DFT results

Calculations on orthorhombic ScBe2B (Cmcm) (spin-orbit: if heavy) with isotropic Eliashberg theory in r2SCAN yield a superconducting critical temperature T_c (isotropic Migdal–Eliashberg, r2SCAN, with any spin–orbit coupling correction) of 3.0 K.
With isotropic Eliashberg theory in r2SCAN, we obtain for tetragonal Nb5P3 (I4/mcm) (spin-orbit: if heavy) a superconducting critical temperature T_c (isotropic Migdal–Eliashberg, r2SCAN, with any spin–orbit coupling correction) of 15.0 K.